compound & symmetry & functional & lowest optical phonon at the zone centre (negative if imaginary) [cm⁻¹] \\
\hline
CaAl2C2 & P2/m & PBE & 157.8 \\